trigonal Zr2Cl3 (P-3m1, trigonal) by r2SCAN+rVV10 -> spin polarisation of the current, negative for the minority spin 0.00 %, root-mean-square Fermi velocity 2.05 10⁵ m/s, lowest plasma frequency of any direction 0.00 eV, resistivity times mean free path 186.5 10⁻¹⁶ Ω m², resistivity times mean free path, along the best axis 124.4 10⁻¹⁶ Ω m², plasma frequency along a 0.97 eV
orthorhombic MgNaBrCl2 (Pnma, orthorhombic) by r²SCAN -> net moment 0.00 μB per atom
tetragonal Sr3WO6 (tristrontium tungstate) (I41, tetragonal), no spin by r2SCAN+U -> volume 14.4 Å³ per atom
monoclinic CdPt5Sr4 (C2/m, monoclinic) by GGA-PBEsol -> bulk modulus 84 GPa
orthorhombic Cs3AsTe4 (Pnma, orthorhombic) by r2SCAN+rVV10 -> density 4.54 g/cm³, energy above competing phases 39 meV/atom, cohesive energy 2.73 eV/atom
orthorhombic WTa9 (Cmmm, orthorhombic) by r²SCAN -> phonon-limited resistivity at 300 K along the best direction in r2SCAN 14.53 μΩ cm, ratio of the highest to the lowest resistivity by direction in r2SCAN 1.65, phonon-limited resistivity at 77 K by Ziman's formula in r2SCAN 3.34 μΩ cm, rise of the phonon-limited resistivity with temperature at 300 K in r2SCAN 0.350 % per K, Drude lifetime of the electrons at 300 K in r2SCAN 4.8 fs, plasma energy in r2SCAN 7.53 eV
orthorhombic Pd3NiO6 (Pbam, orthorhombic) by r2SCAN+U -> largest atomic moment 1.71 μB, magnetisation 0.00 T, lead of parallel spins over the best other order -8 meV per magnetic atom
K2Na4AlO3 (P-1) by r²SCAN -> bulk modulus 8 GPa
tetragonal CoCaN (P42/mmc, tetragonal) by r²SCAN -> volume 14.9 Å³ per atom
Pb4HfSn3O12 (R3) by r2SCAN+rVV10 -> energy of formation -1.92 eV per atom
LiAlSiS4 (Pc) by HSE06 -> calculated least direct gap 4.71 eV
MgIr8Al7 (P4/mmm) by r²SCAN -> shear modulus 142 GPa, Young's modulus 355 GPa
cubic Rh2O3 (rhodium(III) oxide) (Ia-3, cubic) by a fit to the RPA's screening (on r2SCAN's bands) -> inverse range of the screening 1.45 Å⁻¹
tetragonal GaBi2O6 (P42/mnm, tetragonal) by r²SCAN -> bulk modulus 163 GPa
monoclinic Te2Se (C2/m, monoclinic) by r2SCAN+rVV10 -> ratio of the second-greatest to the greatest of the three principal plasma energies 0.92, share of sunlight that a flat surface absorbs 14 %, transmittance of daylight through a film 10 nm thick 14 %, plasmonic quality −ε1/ε2 at 633 nm 1.22, reflectance at 633 nm 89 %, contrast of the reflectance between polarisations at 633 nm 15 points
cubic BBi (boron bismuthide) (F-43m, cubic) by r2SCAN+rVV10 -> bulk modulus 83 GPa
hexagonal AlNbB4 (P6/mmm, hexagonal) by GGA-PBEsol -> bulk modulus 232 GPa
monoclinic NO2B2F7 (C2/c, monoclinic) by HSE06 -> calculated band gap 6.25 eV
ZrRuTe (F-43m), (100) surface by r2SCAN+rVV10 -> surface energy 1.89 J/m²
triclinic Mo3YO6 (P-1, triclinic) by a learned potential, on a structure that the potential relaxed and DFT didn't -> volume by a learned potential, on a structure that it relaxed and DFT didn't 11.98 Å³ per atom, formation energy by a learned potential, on a structure that it relaxed and DFT didn't -2.392 eV per atom, energy above rivals by a learned potential, on a structure that it relaxed and DFT didn't 18 meV per atom
Ge4Te5 (R3m), no spin by r2SCAN+rVV10 -> energy of formation -0.04 eV per atom
ReGe2 (C2/m), start: r²SCAN by G₀W₀@r2SCAN -> lifetime of electrons at 2 eV by G0W0 9.4 fs, inelastic mean free path of electrons at 2 eV by G0W0 3.7 nm, lifetime of holes at 2 eV by G0W0 5.4 fs, inelastic mean free path of holes at 2 eV by G0W0 1.7 nm, inelastic mean free path of electrons at 5 eV by G0W0 1.8 nm
hexagonal CsSiAsTe (P63mc, hexagonal) by a learned potential, on a structure that the potential relaxed and DFT didn't -> volume by a learned potential, on a structure that it relaxed and DFT didn't 31.81 Å³ per atom, formation energy by a learned potential, on a structure that it relaxed and DFT didn't -0.605 eV per atom, energy above rivals by a learned potential, on a structure that it relaxed and DFT didn't 15 meV per atom
tetragonal AlSc4P5 (I4/m, tetragonal), (001) facet by r²SCAN -> surface energy 0.74 J/m²
orthorhombic BiLa3O7 (Cmcm, orthorhombic) by r²SCAN -> density 6.96 g/cm³, energy above competing phases -62 meV/atom, cohesive energy 6.02 eV/atom
LiZnGe (F-43m), (210) surface by GGA-PBEsol -> work function 3.82 eV
CaLa3Rh4O14 (R-3m), (11-20) surface by r²SCAN -> surface energy 1.20 J/m²
rhombohedral ScSiTe3 (R-3, rhombohedral), temperature: 600, bands: hse06, carriers: electrons, doping: 19 by AMSET without the carriers' screening of phonons (r2SCAN's bands fitted to HSE06's, with spin-orbit coupling) -> Seebeck coefficient with 10¹⁹ electrons per cm³ at 600 K by AMSET -450 μV/K, peak power factor with electrons at 600 K by AMSET 19.0 μW/(cm K²), peak power factor with electrons at 600 K by AMSET along the best axis 28.5 μW/(cm K²), ratio of the best axis's peak power factor with electrons at 600 K by AMSET to the worst axis's at that doping 305.2, peak figure of merit with electrons at 600 K for an assumed lattice 0.81
HgCdSeS (R3m) by HSEsol -> static permittivity 13.2
BeB2S4 (I-4) by HSE06 -> calculated band gap 3.29 eV
LiSc2O3 (P63/mmc) by r²SCAN (remark: the magnetic order is undecided) -> largest atomic moment 0.20 μB, magnetisation 0.00 T, size of the spin polarisation at Fermi level 0.00 %, lead of parallel spins over the best other order -1 meV per magnetic atom
orthorhombic Th3CrLu2O12 (Cmme, orthorhombic), temperature: 300 by Boltzmann equation in r2SCAN -> mean lattice thermal conductivity at 300 K by the Boltzmann equation in r2SCAN 5.46 W/(m K), lattice thermal conductivity in r2SCAN at 300 K in the worst direction 2.41 W/(m K), ratio of the lattice thermal conductivity in r2SCAN at 300 K in the best direction to that in the worst 3, mean width of the phonons, as a share of their frequency, in r2SCAN at 300 K 2.8 %, share of the lattice thermal conductivity that is tunnelling between modes at 300 K by the Boltzmann equation in r2SCAN 12.89 %